First-principles data

Crystal  Space group  Case  measured  Theory  Remark  Result
epitaxial Pt strained to the in-plane lattice of Pd(111)  -  -  -  rev-vdW-DF2  the same calculation in r2SCAN+rVV10 missed its lab check on wetting  film growth energy per atom for ML 1 with unstrained bulk metal as the reference (negative sign = wetting) -0.02 eV; film growth energy per atom for monolayer 2, referenced to the relaxed bulk metal 0.04 eV; film growth energy per atom for monolayer 3, referenced to the relaxed bulk metal -0.01 eV; Δγ = (EML/sub − E_sub − N E_bulk)/A -0.04 J/m²; first-monolayer subsurface energy relative to the surface overlayer, per atom (negative if burial is favoured) -0.02 eV
amorphous In-Zn oxide (In:Zn = 1:1)  -  In atom (with a share of the trapped electrons; neighbours O at 2.16, 2.21 and 2.26 Å; nearest metal Zn at 2.74 Å; 2.02 Å from the defect) at an O vacancy (charge 0; the missing O was bonded to 3 In and 1 Zn; nearest metals Zn at 1.8 Å, In at 2.0 Å, In at 2.5 Å, In at 2.7 Å and Zn at 2.8 Å)  -  LAK on r2SCAN geometries  such values missed their lab check, which had only other elements; a learned potential made the glass  ¹¹⁵In nuclear quadrupole coupling constant (C_Q) -337 MHz; quadrupolar asymmetry parameter ηQ 0.22
a free-standing (101) film of 5 cation layers cut from tetragonal (P42/nmc) ZrO2  -  indexed on a 3.6 × 3.6 × 5.2 Å cell, with 1 × (O added as a peroxide) on each face per 45 Å² cell  -  one-shot HSE06 on r2SCAN+rVV10 orbitals and geometries  not checked against measurements; the k-mesh can miss a band edge  ionization energy averaged over both surfaces 7.67 eV; E_vac − E_CBM averaged over both faces 3.03 eV; calculated band-gap energy (counting any surface states) 4.6 eV
amorphous In-Ga-Zn oxide (In:Ga:Zn = 5:1:6)  -  O atom (neighbours Zn at 1.96 Å (which has 4 O), Zn at 1.99 Å (5 O), Zn at 2.07 Å (4 O), In at 2.18 Å (5 O)), defect-free, quenched sample 4, 1 eV broadening, energy scale calibrated to ZnO's measured peak  -  r2SCAN with half a core hole  such values missed their lab check; a learned potential made the glass  oxygen K-edge XAS onset (0.25 Mb cross-section threshold) 531.61 eV; center of mass of the O K-edge XAS spectrum between 528 and 548 eV 538.83 eV; location of the 1st of 3 maxima in the O K-edge absorption cross-section 535.6 eV; O K-edge photoabsorption peak location (no. 2 of 3) 541.1 eV; O K-edge XANES peak position (peak 3 of 3) 545.9 eV
D019 MoRh₃  -  -  a = 5.456, c = 4.35 Å (ε, MgCd3 type)  DFT (PBEsol)  -  lattice constant a 5.4317 Å; lattice parameter c 4.3189 Å
native cobalt oxide, modelled as wurtzite CoO(0001) with 5.7 bridging OH/nm²  -  reaction [C6H5N]H* + MoCl5 → [C6H5N]MoCl4* + HCl at a full inhibitor layer of aniline (bound by aniline + OH* → C6H6N* + H2O; 3.6 per nm²), 1.40 nm² cell, gas at 10 Pa  -  transition-state theory on optB88-vdW//r2SCAN+rVV10  not checked against measurements; from a constrained structure, not a true saddle; its electronic state is in doubt; the adsorbed precursor is ionized, so this holds only at about one per cell; this method nearly closes the oxide's gap; with estimated vibrations  log10 of the rate constant from the adsorbed state in s⁻¹ at 400 °C 6.9
beta-silicon nitride  P6₃/m  As_N defect, charge +1, spin 1/2, on the N site with 3 Si at a mean 1.73 Å, about C3h symmetry, nucleus: As with 3 Si at 2.18 Å, part of the defect and with the most spin  -  HSE06 hybrid DFT  this charge is never the stable one; the isotropic part lacks core polarization; in a test radical the isotropic part was over 25% off the all-electron value  smallest-magnitude principal value of the ⁷⁵As hyperfine tensor -110 MHz; ⁷⁵As hyperfine principal component A2 (ordered by magnitude) -110 MHz; ⁷⁵As principal hyperfine coupling constant of largest magnitude 657 MHz
amorphous Al2O3 with 7.2 OH per nm²  -  reaction O-H* + AlMe2(OiPr) → O-AlMe2* + iPrOH (AlMe2(OiPr) = isopropoxodimethylaluminium) at a full inhibitor layer of bis(dimethylamino)dimethylsilane (bound by SiMe2(NMe2)2 + H* → SiC4H12N* + C2H7N; 1.8 per nm²), less one molecule per cell,, 1.11 nm² cell  -  HSE06-D3(BJ)//r2SCAN+rVV10  not checked against measurements; one patch of a glass that a learned potential made; the slab has a lower form  ΔE‡ relative to the separated reactants -1.65 eV; energy barrier with respect to the adsorbed state 0.89 eV; ΔE‡ shift of the TS level by the inhibitor (inhibited − uninhibited, best site on each) 0.76 eV; ΔEr for forming the adsorbed products from the non-interacting reactants -2.17 eV; overall energy change of reaction from isolated reactants to isolated products -1.20 eV